r²SCAN run on hafnium indium carbide MAX phase (P63/mmc), Va_C^×, cell size N_atoms = 32 finished: density of states within about 0.4 eV of the Fermi level = 0.318 states/eV per atom
r²SCAN run on Cu2Sb-type MnAlGe (P4/nmm), Mg substituting for Mn, 25% Mg finished: density of states within about 0.4 eV of the Fermi level = 0.301 states/eV per atom, spin polarisation near the Fermi level = 13.42 %, net spin moment of the cell = 8.807 μB, largest spin moment on one atom = 3.237 μB
r²SCAN run on Co2LiO4 (P2/m), Fe_Co (site 2 of 2), with 25% iron finished: density of states within about 0.4 eV of the Fermi level = 0.333 states/eV per atom, spin polarisation near the Fermi level = -56.52 %, net spin moment of the cell = 2.995 μB, largest spin moment on one atom = 2.292 μB
PBEsol run on C15 W2Zr, Va_W^×, cell size N_atoms = 24 finished: density of states within about 0.4 eV of the Fermi level = 0.754 states/eV per atom